DFT results

amorphous SiO2 with 4.1 OH per nm², (1-ethyl-1,4-cyclohexadiene)(ethylbenzene)ruthenium adsorbed on a full inhibitor layer of bis(dimethylamino)dimethylsilane (bound by SiMe2(NMe2)2 + H* → SiC4H12N* + C2H7N; 2.1 per nm²), 1.45 nm² cell, gas at 10 Pa by transition-state theory on rev-vdW-DF2//r²SCAN+rVV10 (remark: not checked against measurements; one patch of a glass that a learned potential made; the slab has a lower form; with estimated vibrations) → common logarithm of the fraction of sites occupied by the intact molecule at equilibrium at 250 °C, disregarding reactions -8.5
gas-phase dissociative ionization e⁻ + HfCl4(thf) → HfCl4 + THF⁺ + 2 e⁻, thf: tetrahydrofuran by ωB97M-V//ωB97X-D3(BJ) (remark: not checked against measurements) → thermodynamic threshold energy at 0 K 10.23 eV
a-HfO2 (6.7 OH nm⁻²) with coadsorbed MoF5* + F* from MoF6 (one surface O abstracted by Mo in the relaxed structure), reaction MoOF5* + H2 → MoHF5(OH)*, slab cell with a surface area of 1.19 nm² by HSE06-D3(BJ)//r²SCAN+rVV10 (remark: not checked against measurements; one patch of a glass that a learned potential made; the precursor's own reaction is doubtful) → ETS − EIS, with the adsorbed state as initial state (IS) 2.18 eV, ETS relative to the separated reactants 2.12 eV, reaction energy from the separated reactants to the adsorbed products 0.98 eV
InGaZnO4 quenched into the amorphous state at 3 K ps⁻¹, In atom (bonded to 5 O; to 6 O without the defect; 2.75 Å from the defect) at interstitial H (charge -1; as a hydroxyl; nearest metals Ga at 2.4 Å, Ga at 2.4 Å, In at 2.6 Å, In at 2.7 Å and In at 2.9 Å) by DFT-r2SCAN (remark: not checked against measurements; a learned potential made the glass; metals trap two of the electrons, and in HSE06 such forms are almost never as stable as charge +1; without the cell's charged background, about 0.2 eV higher per unit of positive charge; with the core hole its sign may differ) → In 1s BE shift (initial state only) vs. mean In BE of the defect-free film -0.05 eV, change in the atom's initial-state In 1s binding energy on introducing the defect 0.14 eV
gas-phase reaction Ti(NMe2)3(NiPr2) → Ti(NMe2)3 + NiPr2 by PBE0-D3(BJ) (remark: not checked against measurements) → bond dissociation enthalpy (BDE) at 298 K 312.8 kJ/mol, ΔrS(298 K, 1 bar) 213 J/(mol K)
the reaction CH3NC(CH2)NCH3* → CH3NC(CH2)NCH2* + H* on MnP-type RhSi(011) by non-spin-polarized r²SCAN+rVV10//rev-vdW-DF2 (remark: the same calculation in rev-vdW-DF2 missed its lab check; these minima needn't be the lowest) → intrinsic forward barrier from the minimum immediately before the transition state 1.017 eV, reverse reaction barrier, Eb,rev, from the minimum reached by downhill relaxation from the TS to the product side 0.177 eV
surface decomposition of SiClF* to SiF* + Cl* on the Si termination of TaSi2(10-12) by RPBE//rev-vdW-DF2 (remark: not checked against measurements) → ΔEr (each adsorbed species calculated separately) -0.40 eV
CoSi2 (Fm-3m), substrate-free layer, 0.71 nm thick, parallel to the (100) plane, 5 atomic planes, both outermost planes Si, [011] transport at 300 K by RPBE on rescaled r²SCAN geometries (remark: not checked against measurements) → ballistic electrical conductance per unit transverse length 6.18 G₀/nm, G_ballistic/A 0.667 ×10¹⁵ S/m², ballistic conductance per area normalized to the bulk value 0.852, relative conductivity σ/σ_bulk (constant-τ approximation, same τ for both) 0.763